Calculated properties

| formula | space group | functional | electrons per atom (filled shells, C 2p) | band centre from the valence band top (filled shells, C 2p) [eV] | electrons per atom (filled shells, N 2p) | band centre from the valence band top (filled shells, N 2p) [eV] | electrons per atom (filled shells, S 3p) | band centre from the valence band top (filled shells, S 3p) [eV] |
|---|---|---|---|---|---|---|---|---|
| triclinic CN$_5$S$_5$O$_3$F | P$\bar{1}$ | r2SCAN+rVV10 | 1.7 | -6.44 | 3.6 | -3.99 | 2.6 | -4.53 |